Computed values

According to rev-vdW-DF2//r²SCAN+rVV10, the etch reaction 1/2 Al2O3(s) + 3 Hacac(g) → Al(acac)3(g) + 1.5 H2O(g) of bulk Al2O3 (R-3c) (remark: only r2SCAN+rVV10 has a lab check's verdict) has an overall reaction energy per atom removed of -0.24 eV.

At the PBEsol level, a 6-atom Pt cluster on Ti(0001) (lowest form found, unreacted with the surface) (remark: the same calculation in r2SCAN+rVV10 missed its lab check; a larger cell may hold a lower, longer shape; the program warned about an electronic state; the slab's magnetism may be an artefact) shows a formation energy per atom relative to the bulk metal of -1.43 eV, an E_b = (E_slab + n E_atom − E_cluster/slab)/n of 7.84 eV, an energy required to break up into separate 4- and 2-atom clusters on the surface of -0.04 eV and an energy required to break up into separate 3- and 3-atom clusters on the surface of -0.08 eV.

According to HSE06, a vacancy of Si next to interstitial F in diamond cubic Si (Fd-3m) (net spin 1 μB at charge 0 and 2 μB at charge -1) (remark: the spin is unsure; the carrier changes its orbital on the way; such barriers missed their lab check, and real ones can be far lower) has a classical barrier for electron capture at charge state 0 (configuration-coordinate diagram) of 0.00 eV, a nonradiative electron capture barrier in the Marcus approximation, charge state 0 before capture of 0.00 eV and a nonradiative hole capture barrier in the Marcus approximation, charge state -1 before capture of 0.70 eV.

According to RPBE//rev-vdW-DF2, the reaction CH* → C* + H* on Si-terminated TiSi(210) (axes b < c < a) has an activation energy from the adsorbed reactant of 1.52 eV.